DFT results

Fe(100) without adsorbates, recoil ejection of Fe from the surface, 0.65 nm² cell at 0 K, one run after an energy transfer of 5.865 eV knocks the outermost Fe outward along the normal, initially 9 Fe–Fe bonds to the surface; r2SCAN molecular dynamics; height gained by the iron atom after 13.22 fs 0.58 Å; height gained by the iron atom after 24.24 fs 1.03 Å; height gained by the iron atom after 39.38 fs 1.56 Å; height gained by the iron atom after 54.33 fs 2.00 Å; height gained by the iron atom after 76.26 fs 2.53 Å; height gained by the iron atom after 103.95 fs 3.06 Å